[HSE06 on r2SCAN geometries] non-crystalline In–Ga–Zn oxide with [In]:[Ga]:[Zn] = 2:2:1, O atom (bonded to 1 In, 1 Ga and 1 Zn; 3.01 Å from the defect) at interstitial H (charge -1; as H on metal; nearest metals Ga at 1.6 Å, In at 2.7 Å, Zn at 2.8 Å, In at 3.1 Å and Ga at 3.5 Å) (remark: such values missed their lab check; a learned potential made the glass; usually not the lowest form at this charge; includes a lasting rearrangement of the glass): ¹⁷O C_Q = 5.43 MHz
[r2SCAN meta-GGA] Mo (No. 229), freestanding (110) thin film (t = 1.12 nm), thickness: 5 atomic layers, adsorbate: H (ordered, top side only), coverage: 7.1 atoms/nm² (remark: this method missed its lab check on elements' work functions): mean work function φ (upper and lower surfaces) = 4.55 eV
[r2SCAN-D4//ωB97X-D3(BJ)] the gas-phase dissociative electron attachment e⁻ + AlMe(SH) → AlMe + SH⁻ (remark: not checked against measurements): thermodynamic energy threshold E_thr at 0 K = 0.64 eV
[r2SCAN on r2SCAN+rVV10 geometries] amorphous hydrogenated silicon carbonitride (a-SiCN:H) containing 21 at.% hydrogen (Si46N32C26H28 model), reaction Si-C + HF → Si-F + H-C of one molecule with one Si-C bond, lowest value found among bonds of this type (remark: barely checked against measurements; the glass is a bond-switching model; this glass's gap and easiest reactions may be those of defects; probably about 0.2 eV too low, to judge by coupled cluster on molecules): barrier height ΔE‡ relative to the infinitely separated molecule and glass = 0.34 eV
[DD-RSH-CAM] InAl7N8 (Cm), Y on Al's site, an ordered alloy, on the 2a site with 4 N neighbours at a mean 1.91 Å (remark: a further charge may be stable): upper limit of the stable charge-state range = 1 e, lowest stable charge state q = 0.00 e
[DFT (PBEsol)] a single Ru adatom on Ru(0001) with Al in a quarter of its top layer (remark: the same calculation in r2SCAN+rVV10 missed its lab check on metal adatoms; functionals disagree on its spin; the added element's arrangement is assumed): adatom adsorption energy, E_ads = E(slab+atom) − E(slab) − E(atom) = -6.233 eV
[r2SCAN on r2SCAN+rVV10 geometries] a-InGaZnO4 with OH coverage of 6.9 nm⁻², Si atom (in Cl4HOSi2; bonded to O, Cl and Si, and to O of the surface) of the adsorbed product of the step O-Si(SiCl3)Cl2* + H2O → O-Si(SiCl3)Cl(OH)* + HCl (earlier: Si2Cl6 binds at O-H and loses Cl as HCl; SiCl3 = trichlorosilyl), coverage 0.86 × 10¹⁴ cm⁻² (remark: one small patch, and a learned potential made the glass; the surface is metastable, as it has a lower form; the product may have lower forms): ground-state QTAIM charge of Si = 2.57 e, Q_Bader of Si (final state, incl. core-hole charge) = 1.92 e, change in adsorbate Bader electron population from the ground state to the core-hole state (overestimates electron transfer) = 0.28
[HSE06 hybrid DFT] corundum (Al2O3), N on the O site neighboring C on the Al site (N_O–C_Al), charge -1, spin 1/2, about C1 symmetry, nucleus: O with 1 C at 1.44 Å and 3 Al at 1.94 to 2.13 Å, 1.44 Å from the atom with the most spin (remark: this charge is never the stable one): ¹⁷O hyperfine coupling (Axx + Ayy + Azz)/3 = -18.1 MHz, electron–nuclear dipolar coupling constant T for ¹⁷O (A∥ = A_iso + 2T) = -10.8 MHz, ¹⁷O quadrupole coupling constant = -8.68 MHz, quadrupolar asymmetry parameter ηQ = 0.24, integrated spin magnetization in the atom's Voronoi volume = 0.054 electrons, s-projected spin magnetization within the atom's PAW sphere = 0.002 electrons